low-density non-crystalline InGaZnO$_{4}$ (mass density 5.24 g/cm³), O atom (of a hydroxyl; neighbours Ga at 1.86 Å (which has 4 O), Ga at 1.93 Å (4 O); H at 0.997 Å; 1.0 Å from the defect) at interstitial H (charge +1; as a hydroxyl; nearest metals Ga at 2.4 Å, Ga at 2.5 Å, Zn at 2.9 Å, Zn at 3.1 Å and Ga at 3.2 Å)
functional: LAK on r²SCAN geometries
remark: such values missed their lab check; a learned potential made the glass
C_Q(¹⁷O): 7.20 MHz
η (EFG): 0.51